Ba4GeBr10 [I4/m] by PBEsol => electron effective mass m* 1.30 m0